Calculated properties

MgScPtAu (F-43m) was studied in r2SCAN+SOC, where its volume equals 17.4 A^3/atom.
Within RS-DDH, a neutral P vacancy (site 5 of 6) in In3GaAl2P6 (Pm) (24-atom cell) (remark: doubtful: a missing or small moment may come from starting with too little spin, or none) is found to have a theoretical maximum bandgap in the neighbourhood of the Fermi energy of 0.755 eV, a theoretical occupied-unoccupied gap of 0.000 eV, a total magnetic moment per cell of 0.000 μ_B and a highest spin magnetic moment among all atomic sites of 0.000 μ_B.